Calculated properties

| crystal | space group | case | method | remark | hole eff. mass (directional harmonic avg.) [m0] |
|---|---|---|---|---|---|
| Al4N3P | Cm, #8 | - | PBEsol | doubtful: the gap is so narrow that the bands may be inverted | 0.387 |
| YAlGeO5 | Pbam, #55 | under biaxial strain of +4.5% in the (010) plane | PBEsol | doubtful | 1.625 |
| Na2LiWO3Br3 | R3, #146 | - | HSE06 | doubtful | 0.920 |
| WSBr4 | P-1, #2 | P = 0.5 GPa | LDA | doubtful | 2.464 |